Computed values

Formula  Symmetry  System  Theory  Remark  Result
amorphous In-Zn oxide (In:Zn = 2:1)  -  O atom (bonded to 2 In and 2 Zn; 3.45 Å from the defect) at an O vacancy (charge 0; the missing O was bonded to 4 In; nearest metals In at 1.4 Å, In at 2.0 Å, In at 2.4 Å, In at 2.8 Å and Zn at 3.7 Å)  r2SCAN  such values missed their lab check; a learned potential made the glass; the sign means little, as η is near 1  ¹⁷O C_Q -2.13 MHz; quadrupolar asymmetry parameter η_Q 0.91
Li-doped ZnTe (F-43m, 6.25% of Zn sites substituted, 1.1×10²¹ cm⁻³)  -  ordered neutral dopants, r2SCAN+rVV10 lattice parameters of the pristine host, spin-orbit coupling neglected  TASK on r2SCAN geometries  the same calculation in HSE06 missed its lab check  blue shift of the absorption edge 0.531 eV; free-hole optical mass m_opt 0.574 m₀; unscreened free-carrier plasma energy 1.63 eV
gallium mononitride  -  pair made of a F-for-N substitution and a Fe-for-Ga substitution (F_N–Fe_Ga), minimum-energy configuration at every charge state  HSE06  not checked against measurements  change in defect formation energy at -1.5% volumetric strain under hydrostatic deformation, charge state +1, Fermi level at the VBM 145 meV; change in defect formation energy at +1.5% volumetric strain under hydrostatic deformation, charge state +1, Fermi level at the VBM -145 meV; change in defect formation energy at -2% biaxial strain in the (001) plane for charge state +1, with the Fermi level at the VBM 354 meV; change in defect formation energy at +2% biaxial strain in the (001) plane for charge state +1, with the Fermi level at the VBM -268 meV; change in defect formation energy at -1% strain under uniaxial stress along [100] for charge state +1, most favorable orientation, Fermi level at the VBM 92 meV; change in defect formation energy at +1% strain under uniaxial stress along [100] for charge state +1, most favorable orientation, Fermi level at the VBM -35 meV
tantalum(III) nitride  P-6m2, No. 187  unsupported (0001) film with a thickness of 0.72 nm, made, 5-atomic-layer slab, Ta termination on both surfaces, ordered H overlayer adsorbed on the upper one at a coverage of 6.7 atoms/nm²  r2SCAN  this method missed its lab check on elements' work functions; magnetic here, unlike the bulk, perhaps spuriously; not relaxed again in its lowest spin state  mean work function φ (upper and lower surfaces) 5.02 eV
H2O2 on Mo(110) with 8.9 preadsorbed Cl atoms per nm²  -  supercell area of 1.12 nm²  rev-vdW-DF2  this method missed its lab check on clean surfaces; an adsorbed state may be short-lived; only a state on top of the layer, and a chemisorbed one may have been missed  binding energy to the surface (negative if bound) -0.20 eV
HfSiO4  I41/amd  Al on Si's site next to a vacancy of O, in its lowest form at each charge  DD-r2SCAN  not checked against measurements  lowest principal value of the elastic dipole tensor for q = +1, E_F = E_VBM (positive = expansive) -2.5 eV; intermediate principal value of the elastic dipole tensor (positive = expansive) for charge state +1, Fermi level at the VBM 3.1 eV; highest principal component of the elastic dipole tensor, P_max (charge state +1, Fermi level at the valence band maximum, positive for expansion of the host) 14.7 eV
H⁺ release from [Sc(C4H5O6)(H2O)6]²⁺ yielding [Sc(C4H4O6)(H2O)4]⁺ + 2 H2O in water  -  ligand, in any protonation state: L-tartrate  r2SCAN-D4/SMD//B3LYP-D4 with 12 explicit outer waters  the same calculation in ωB97M-V/SMD missed its lab check; the method's mean absolute error on like measurements is 2.6 log units  pKa value at 25 °C -2.4
β-Si3N4(0001) with 6.0 NH2 and 6.0 NH per nm²  -  band of the twist of NH2 bonded to Hf and Si (mixed with the rock of NH2 bonded to Hf and Si; the lower in wavenumber of 2 such; one mode per cell) at the reacting site before the step N-H* + N-Hf(NH2)3* → (N)2Hf(NH2)2* + NH3 (earlier: HfCl4 binds at N-H and loses Cl as HCl, then NH3 replaces the grafted group's Cl with NH2, releasing HCl (three times)), 1.5 nm² cell  PBEsol  such values missed their lab check in r2SCAN+rVV10  wave number (harmonic) 909 cm^-1
the reaction SiH2I2* → SiHI2* + H* on Si-terminated PtSi(011) (axes b < a < c) precovered with 17.7 Pt per nm²  -  1.58 nm² cell  RPBE//rev-vdW-DF2  not checked against measurements; an adsorbed state may be short-lived; it may split as it lands; a pose with a barely broken bond is lower  energy change of the surface reaction, each species adsorbed on its own -1.21 eV
amorphous Ga-Zn-O with Ga:Zn = 5:1  -  O atom (neighbours Ga at 1.82 Å (which has 4 O), Ga at 1.86 Å (4 O), Zn at 2.03 Å (4 O)), quenched, defect-free, sample ID 8, 1 eV broadening applied, energy calibrant: measured ZnO peak  LAK with a full core hole on r2SCAN geometries  not checked against measurements; a learned potential made the glass  maximum cross-section σ_max of the 1st of 4 O K-edge absorption peaks 1.01 Mb; X-ray absorption cross-section σ at the 2nd of 4 O K-edge peaks 1.13 Mb; absolute height of the 3rd of 4 oxygen K-edge absorption peaks 0.71 Mb; oxygen K-edge X-ray absorption cross section at peak 4 of 4 0.38 Mb
O vacancy with added 2 F near the interface of SiO2 on Si0.75Ge0.25(001) strained to Si  -  at a depth of 0.3 Å in the Si0.75Ge0.25 from interface 1  HSE06  one site in one model  total spin moment in charge state 0 0.00 Bohr magnetons
clean Cu2O(111) slab  -  C atom (in C8H21N2Si; bonded to 2 H, N and C; one of 4 alike) of reacted SiH2(NEt2)2 (split into C8H21N2Si (on Cu and O) and H (on Cu)), at a coverage of 0.81/nm²  r2SCAN+rVV10  another termination may be more stable; the surface is metastable, as it has a lower form; includes a rearrangement of the slab; other products may be lower  bond distance R(C–H) 1.10 Å; bond distance R(C–N) 1.46 Å; C-C bond distance 1.52 Å; height above the topmost non-hydrogen atom of the adsorbate-free surface 3.8 Å
bare TiN(100)  -  surface N atom (bonded to 5 Ti, and to W of the adsorbate; level with the adsorbate-free surface's top heavy atom) beside reacted WCl6 (split into Cl4W (on N and Ti) and 2 × Cl (on Ti)), coverage 0.86 per nm²  r2SCAN on r2SCAN+rVV10 geometries  other products may be lower  ground-state QTAIM charge of N -1.72 e; net Bader charge of the core-ionized nitrogen atom, core-hole charge included -1.46 e
α-In2Se3-type monolayer of AlInSe2Te with Se-Al-Te-In-Se stacking from the bottom  -  geometry optimized from a polar guess, CN 4 metal at the bottom and CN 6 metal at the top  PBEsol  not checked against measurements; rough, as the gap is nearly or fully closed; the polar form is unstable; another form is lower than the polar one  thickness t between the top and bottom planes of atoms 6.82 Å; central-anion displacement above the metal mid-height 0.307 Å; out-of-plane 2D polarisation (positive upwards) -10.51 pC/m; electrostatic potential difference (top vacuum minus bottom vacuum) -1.187 V
isolated Os⁰–Tl⁰ atom pair  -  spin-polarized (unrestricted), lowest state found  scalar-relativistic Hartree-Fock  unlike r2SCAN's  difference between the numbers of majority- and minority-spin electrons at 1.6 Å 3; difference between the numbers of majority- and minority-spin electrons at 1.8 Å 3
amorphous In-Ga-O with In:Ga = 2:1  -  O atom (bonded to 2 In and 2 Ga at 1.90 to 2.30 Å), defect-free, melt-quenched sample 4  HSE06 on r2SCAN geometries  such values missed their lab check; a learned potential made the glass  ¹⁷O C_Q 2.90 MHz